Calculated properties

When polar orthorhombic (Pca21) Hf0.5Zr0.5O2 with Gd on 12.5% of the cation sites and F on 6.25% of the anion sites (zero stress, single Hf14Zr14Gd4O60F4 SQS, homogeneous polarization switching via Pbcm, O ions crossing the cation planes) is calculated with r2SCAN+rVV10 (remark: 4f levels left out), the saddle-point volume per cation site is 33.88 Å^3 and the calculated band gap (at the transition state) is 4.5 eV.
We ran r2SCAN ΔSCF on r2SCAN+rVV10 geometries on a Mo atom (bonded to 4 N) of intact adsorbed Mo(NtBu)2(NMe2)2 on amorphous SiO2 with 4.1 F per nm² (coverage 0.69 per nm²) (remark: not checked against measurements; one small patch, and a learned potential made the glass; the surface is metastable, as it has a lower form; less sure for a transition metal in a compound) and found that its core-level Mo 3d5/2 binding-energy shift (relative to Mo bonded to 4 N in gaseous Mo(NtBu)2(NMe2)2) is 1.07 eV, its initial-state part of the Mo 3d5/2 shift (relative to Mo bonded to 4 N in gaseous Mo(NtBu)2(NMe2)2) is 1.61 eV and its final-state (screening) part of the Mo 3d5/2 shift (relative to Mo bonded to 4 N in gaseous Mo(NtBu)2(NMe2)2) is -0.54 eV.
We ran PBEsol ΔSCF on r2SCAN+rVV10 geometries on an N atom (in C6H18N3Sn; bonded to 2 C and Sn, and to Ge of the surface; one of 2 alike) of reacted Sn(NMe2)4 (split into C6H18N3Sn (on Ge) and C2H6N (on Ge)) on bare Ge(100), with buckled dimers (p(2×2)) (coverage 0.78 per nm²) (remark: its lab check passed, but had no case like this; other products may be lower) and found that its N 1s core-level binding energy (CLBE, from the surface's pre-adsorption vacuum level, aligned to one measured peak) is 403.68 eV.
When a free-standing (111) film of 6 cation layers cut from polar orthorhombic (Pca21) Hf0.5Zr0.5O2 (polar axis c, Hf and Zr in alternate planes, with 1 × (OH⁻ added on the positive face and H⁺ added on the negative face), doped with 1 La for Hf and 1 interstitial H per 45 Å² cell, dopants in the middle layers) is calculated with r2SCAN+rVV10 (remark: not checked against measurements; sensitive to the arrangement of H; its sign can depend on which middle layer the dopants took), the doping-induced shift of the vacuum level at the positive polar face relative to that at the negative polar face is -0.22 eV.
We ran ωB97M-V/SMD//B3LYP-D4 with 12 explicit outer waters on aqueous [Au(C3H2O4)(OH)(H2O)] (square planar, singlet, ligand bound by 2 carboxyl O; ligand, in any protonation state: malonate) and found that its sum of IAO charges on the outer-shell water molecules is 0.10 e.
We ran r2SCAN meta-GGA on a Ga dangling bond (backed by two As and one O) with added OH near the interface of Al2O3 on cation-terminated In0.5Ga0.5As(001) (0.3 Å into the In0.5Ga0.5As from interface 2, the lower cation-terminated (001) face of In0.5Ga0.5As against Al2O3) (remark: one site in one model; the site was built around H, so may be tight; a lower structure may be missing; the passivant also bonds to other atoms; not checked against measurements) and found that its binding energy with respect to a gas-phase OH radical, positive when bound, with charge q = 0 before and after is 4.47 eV, its binding energy (positive if bound) relative to a free OH radical, Fermi level at the VBM of In0.5Ga0.5As is 3.61 eV, its Eb (>0 bound, free OH radical reference) at midgap EF of In0.5Ga0.5As is 3.70 eV and its binding energy (bound if positive) w.r.t. the free OH radical, n-type limit with EF at the CBM of In0.5Ga0.5As is 3.80 eV.
We ran LAK on r2SCAN geometries on a Zn atom (neighbours O at 1.85, 1.86 and 1.92 Å; nearest metal Ga at 3.00 Å; 3.15 Å from the defect) at interstitial H (charge +1; as a hydroxyl; nearest metals Ga at 2.5 Å, In at 2.7 Å, In at 3.0 Å, Zn at 3.0 Å and Ga at 3.1 Å) in amorphous In-Ga-Zn oxide (In:Ga:Zn = 1:2:1) (remark: such values missed their lab check; a learned potential made the glass) and found that its ⁶⁷Zn quadrupolar coupling constant C_Q is 54.9 MHz and its quadrupolar asymmetry is 0.35.
We ran r2SCAN+rVV10 on one Mo atom on suspended single-layer 1H-MoS2 with two adjacent S2 double vacancies, each an empty column (remark: not checked against measurements; a trap on the path costs more to leave; leaving the opening costs more) and found that its Eb for penetration through the sheet, from the landing site is 1.46 eV.
When an oxygen vacancy defect adjacent to magnesium-site titanium in MgO (magnesium monoxide) [Fm-3m] (charge -1, spin 3/2, about C4v symmetry, nucleus: Mg with 5 O at 2.11 to 2.15 Å, 2.81 Å from the atom with the most spin, mean of 4 alike) is calculated with DD-PBE0 on HSE06 geometries, the ²⁵Mg quadrupolar coupling constant CQ is -3.73 MHz and the spin density integrated over the atom's Voronoi cell is 0.102 electrons.
When ZnSe (space group F-43m) doped with Cl to 1.4×10²¹ cm⁻³ (6.25% substitution of Se) (periodically doped with neutral impurities, r2SCAN cell parameters from before doping, excluding SOC) is calculated with LAK on r2SCAN geometries (remark: the same calculation in HSE06 missed its lab check; the sampled k-points may miss some valleys), the height of the Fermi level above the valence band top is 3.476 eV, the shift of the absorption edge to higher energy is 1.299 eV, the optical effective mass of the conduction electrons is 0.425 m0 and the intraband plasma frequency is 2.11 eV.
When an O atom (neighbours Zn at 1.93 Å (which has 4 O), Zn at 1.98 Å (4 O), Zn at 2.03 Å (4 O), In at 2.25 Å (5 O)) in amorphous In-Zn oxide (In:Zn = 1:3) (defect-free, quenched sample 7, 1 eV broadening, energy scale calibrated to ZnO's measured peak) is calculated with r2SCAN with half a core hole (remark: not checked against measurements; a learned potential made the glass), the absolute height of the 1st of 4 peaks in the oxygen K-edge absorption spectrum is 1.04 Mb, the σ_abs at O K-edge peak 2 of 4 is 1.15 Mb, the O K-edge absorption cross section at the 3rd of 4 peaks is 0.52 Mb and the σ_peak (O K-edge, peak 4 of 4) is 0.39 Mb.
We ran r2SCAN meta-GGA on the P-4m2 phase of GaAlAs2 in which cadmium substitutes for 12.5% of the gallium atoms (1.4×10²¹ dopants per cm³) (ordered-alloy model without spin-orbit coupling, periodic arrangement of neutral dopant atoms, undoped bulk r2SCAN cell dimensions) (remark: the same calculation in HSE06 missed its lab check) and found that its calculated change in Eg with doping (host-like valence edge to host-like conduction edge) is 0.028 eV.
We ran r2SCAN meta-GGA on an O atom (bonded to 2 In and 2 Ga; 3.86 Å from the defect) at interstitial H (charge -1; as H on metal; nearest metals In at 1.8 Å, Ga at 2.2 Å, Ga at 2.5 Å, Ga at 2.7 Å and In at 2.8 Å) in amorphous oxide with a metal composition of In:Ga:Zn = 1:4:1 (remark: not checked against measurements; a learned potential made the glass; usually not the lowest form at this charge; includes a lasting rearrangement of the glass; without the cell's charged background, about 0.2 eV higher per unit of positive charge; with the core hole its sign may differ) and found that its initial-state ΔBE(O 1s) vs. the O mean in the defect-free film is -0.40 eV and its initial-state oxygen 1s core-electron binding energy minus that of the same atom without the defect is -0.47 eV.
When a single W adatom on Cu(111) with Ta in a quarter of its top layer is calculated with r2SCAN+rVV10 (remark: a lower site may have been missed; the added element's arrangement is assumed), the d_min(adatom–Ta) at the saddle point of the lowest-energy hopping path is 2.32 angstrom, the height h at the TS of the most favorable hop, above the top atom of the clean surface is 1.62 angstrom, the Bader charge at the saddle point for the most favorable hop is 0.10 e and the absolute Hirshfeld spin moment of the adatom at the saddle point of the easiest hop is 0.00 μ_B.
We ran RPBE at r2SCAN's lattice on silicon-site vanadium adjacent to a carbon-on-silicon antisite defect in 4H-carborundum (4H polytype, -1 charge state, C1 symmetry) (remark: the defect has a further local mode, which wasn't calculated) and found that its mean C–C distance (defect C to 2 neighbours, 96-site cell, 1 k-point) is 1.630 angstrom.
When an In atom (bonded to 6 O; 3.67 Å from the defect) at an O vacancy holding one H (charge +1; as H on metal; the missing O was bonded to 2 Ga and 1 Zn; nearest metals Ga at 1.8 Å, Ga at 1.9 Å, Zn at 2.2 Å, Ga at 2.9 Å and Zn at 3.4 Å) in amorphous oxide with a metal composition of In:Ga:Zn = 1:3:2 is calculated with LAK on r2SCAN geometries (remark: such values missed their lab check, which had only other elements; a learned potential made the glass), the C_Q (e²qQ/h) of ¹¹⁵In is 126 MHz.
When [TiO(H3SiO4)2(H2O)2](aq) + H2O ⇌ [Ti(H3SiO4)2(OH)3(H2O)]⁻(aq) + H⁺(aq) (ligand, in any protonation state: silicate) is calculated with ωB97M-V/SMD//B3LYP-D4 with 12 explicit outer waters (remark: this method missed its lab check; the method's mean absolute error on like measurements is 1.6 log units), the pKa value at 25 °C is 8.2 and the standard free energy of reaction (ΔG°_r, 25 °C) is 46.8 kJ/mol.
We ran HSE06 hybrid DFT on N on O's site near the interface of amorphous Al2O3 on amorphous InGa3Zn2O8 (1.1 Å into the amorphous InGa3Zn2O8 from interface 1, at a site bonded to 2 Ga + 1 In) (remark: one site in one model; the glass itself may hold the carrier; includes a wider rearrangement of the stack; not converged with the cell's size; this method missed its lab check) and found that its (+3/+2) charge transition level above the VBM of amorphous InGa3Zn2O8 is 1.99 eV, its EC − Et (+3/+2, a-InGa3Zn2O8) is 0.88 eV, its (+3/+2) charge transition level above the VBM of amorphous Al2O3 is 1.73 eV, its EC − Et (+3/+2, a-Al2O3) is 3.71 eV, its (+2/-1) charge transition level above the VBM of amorphous InGa3Zn2O8 is 2.15 eV and its EC − Et (+2/-1, a-InGa3Zn2O8) is 0.71 eV.
When Mo on Al's site in wurtzite AlN [P63mc] (charge +1, spin 1, about C3v symmetry) is calculated with HSE06 hybrid DFT, the spin population summed over all Al atoms is 0.12 electrons, the spin population summed over all Mo atoms is 1.56 electrons and the spin population summed over all N atoms is 0.32 electrons.
When an O atom (bonded to 4 Zn; 3.47 Å from the defect) at an O vacancy (charge +2; the missing O was bonded to 2 In and 1 Zn; nearest metals Zn at 2.3 Å, In at 2.3 Å, In at 2.8 Å, In at 3.1 Å and In at 3.2 Å) in amorphous oxide with a metal composition of In:Ga:Zn = 2:1:3 is calculated with LAK on r2SCAN geometries (remark: such values missed their lab check; a learned potential made the glass), the ¹⁷O quadrupole coupling C_Q (eQV_zz/h) is -2.11 MHz.
When an N vacancy near the interface of Si3N4 on Si(111) (2.4 Å into the amorphous Si3N4 from interface 1, at a site bonded to 3 Si, Fermi level at the VBM of Si, against N2 molecules) is calculated with r2SCAN meta-GGA (remark: one site in one model; the defect moves or rebonds away from this site; not checked against measurements), the formation energy, charge state -1 is 3.88 eV.
We ran r2SCAN+rVV10 on wurtzite-type AlN containing Si at 6.25% of cation sites and charge-balancing cation vacancies at 2.08% of cation sites ((0001) film, -1% biaxial strain, one Al44Si3N48 SQS, lowest-barrier unconstrained switching path found, 48 f.u.) (remark: not checked against measurements) and found that its ferroelectric switching barrier is 72.4 meV per formula unit.
We ran PBE0-D4//rev-vdW-DF2 on solid Ga2(NHtBu)2Cl4 (molecular crystal in the P21/c structure, primitive cell of 2 formula units) (remark: the same calculation in rev-vdW-DF2 missed its lab check on differences between like compounds; melting and decomposition are ignored; this method overstates metal-organics' vapor pressures, on average over tenfold; a very soft mode may overstate the entropy and pressure) and found that its log10 of the 100 °C saturation vapor pressure in Pa is 0.9.
We ran rev-vdW-DF2 with HSE06 band edges on strontium-site potassium in cubic strontium titanium trioxide [Pm-3m] (atoms exchanged with reservoirs of the pure elements) (remark: the perfect host is probably unstable at 0 K; not checked against measurements) and found that its formation energy (EF = Eg/2) is 3.48 eV and its q minimizing the formation energy E_f(q) at EF = Eg/2 above the VBM is -1 e.
When a chromium interstitial adjacent to a substitutional indium impurity in c-elemental silicon (charge 0, spin 5/2, about C3v symmetry, nucleus: Cr with 9 Si at 2.50 to 2.81 Å and 1 In at 2.64 Å, part of the defect and with the most spin) is calculated with HSE06 hybrid DFT (remark: not checked against measurements), the ⁵³Cr quadrupolar coupling constant CQ is 2.50 MHz and the η_EFG is 0.00.
When a random atom in amorphous oxide with a metal composition of In:Ga:Zn = 3:2:1 (free of defects) is calculated with LAK ΔSCF on r2SCAN geometries (remark: not checked against measurements; a learned potential made the glass), the O 1s BE shift vs. the defect-free film's O mean (average of 64 sites) is -0.05 eV, the Eb(O 1s, lowest of 64 sites) − Eb(O 1s, defect-free film mean) is -0.92 eV, the O 1s BE shift vs. the defect-free film's O mean (highest of 64 sites) is 0.67 eV, the O 1s binding energy shift scatter (1σ, 64 sites) is 0.36 eV, the ΔEB(O 1s) averaged over the 16 sites with a first coordination shell of 2 In and 1 Ga, measured from the mean O value in the film without defects is -0.06 eV and the ΔEB(O 1s) averaged over the 6 sites with a first coordination shell of 2 In and 2 Ga, measured from the mean O value in the film without defects is 0.32 eV.
We ran HSE06 hybrid DFT on V_O near the HfO2/GaAs(001) interface (Ga-terminated GaAs) (2.3 Å into the amorphous HfO2 from interface 2, the lower cation-terminated (001) face of GaAs against HfO2, at a site bonded to 3 Hf) (remark: one site in one model; one charge is only metastable; the defect moves or rebonds away from this site; not converged with the cell's size; a charge may be bound only by the small cell; a lower structure may be missing; this method missed its lab check; includes rebonding) and found that its vertical charge transition level above the GaAs VBM (charge +1 → +2) is 1.09 eV, its E(q = +2, geometry of q = +1) − E(q = +2, relaxed geometry) is 1.44 eV and its mass-weighted displacement ΔQ between charge states +2 and +1 is 5.9 amu^½ Å.
When K migration by the vacancy mechanism in Hf [P63/mmc] (on Hf's site, paired with a vacancy of Hf) is calculated with optB86b-vdW on r2SCAN geometries (remark: not checked against measurements), the activation energy for migration in three dimensions is 1.19 eV, the highest transition-state energy among the impurity hops, referenced to the ground-state impurity–vacancy complex is 1.19 eV and the binding energy of the solute–vacancy pair (positive values mean binding) is 0.59 eV.
When an antiparallel bilayer of WGe2N4 in AbBcBbA AcCbCcA stacking (atomic planes listed from the bottom, A/B/C for anions and a/b/c for cations) is calculated with optB86b-vdW (remark: not checked against measurements), the energy relative to the AbBcBbA BaAcAaB stacking is 87.33 meV per unit cell and the spacing of the atomic planes bounding the van der Waals gap is 3.417 angstrom.
When an orthorhombic (Pca2_1) HfO2(111) ferroelectric capacitor with Ru(0001) electrodes at zero bias (6 cation planes thick, hcp Ru strained to fit the film, abrupt single-domain model, polarization counted from cubic fluorite, polarized from bottom to top, with one O vacancy just above cation plane 4 from the bottom (by its place in the cubic fluorite), on a site that is threefold in the bulk, one per 45 Å², neutral cell) is calculated with LDA on r2SCAN+rVV10 geometries (remark: not checked against measurements; the defect may be spread over several sites; includes a change in the film far from the defect), the uncorrected vacancy formation energy referenced to O2 at 0 K is 6.40 eV.
We ran HSE06 on r2SCAN geometries on a Zn atom (neighbours O at 1.97, 1.98, 2.12 and 2.17 Å; H at 1.72 Å; nearest metal Ga at 2.69 Å; 1.72 Å from the defect) at an O vacancy holding one H (charge -1; as H on metal; the missing O was bonded to 2 Ga and 1 Zn; nearest metals Ga at 1.6 Å, Ga at 1.6 Å, Zn at 2.3 Å, Ga at 2.9 Å and Ga at 3.1 Å) in amorphous gallium-zinc oxide (5:1 Ga:Zn) (remark: such values missed their lab check; a learned potential made the glass; metals trap two of the electrons) and found that its ⁶⁷Zn quadrupolar coupling constant C_Q is 19.5 MHz and its quadrupolar asymmetry is 0.87.
We ran PBEsol ΔSCF on r2SCAN geometries on nitrogen-site oxygen adjacent to nitrogen-site carbon in h-boron nitride [P6_3/mmc] (at the measured lattice, charge 0, atom: B with 1 C at 1.43 Å, 1 N at 1.43 Å and 1 O at 1.54 Å, 1.4 Å from the defect) (remark: such values missed their lab check, which had only other elements) and found that its B 1s core-level shift (CLS) referenced to the ideal bulk crystal is -0.57 eV.